formula	system	theory	remark	result
Pt on Ta's site in amorphous Ni50Ta50	mean over sites	PBEsol on r²SCAN geometries	not checked against measurements; a learned potential made the glass; only 2 sites gave a value; sites were chosen for an easy hop of the host's atom	impurity–vacancy binding energy with a neighboring V_Ta (positive values mean attraction) -0.27 eV; vacancy-mediated migration barrier into an adjacent Ta vacancy 0.63 eV
amorphous Ru37Ta37N26 with one Ta atom replaced by Sb	mean over sites	DFT (r2SCAN)	not checked against measurements; a learned potential made the glass; some hops differ from the host atom's; only 2 sites gave a value; sites were chosen for an easy hop of the host's atom	impurity–vacancy binding energy with a neighboring V_Ta (positive values mean attraction) 0.40 eV
amorphous Ta50N32O18 with one Ta atom replaced by Nb	mean over sites	DFT (r2SCAN)	not checked against measurements; a learned potential made the glass; sites were chosen for an easy hop of the host's atom	impurity–vacancy binding energy with a neighboring V_Ta (positive values mean attraction) -0.09 eV; vacancy-mediated migration barrier into an adjacent Ta vacancy 1.38 eV; ΔEa vs Ta self-diffusion, vacancy hop (barrier difference − binding) 0.02 eV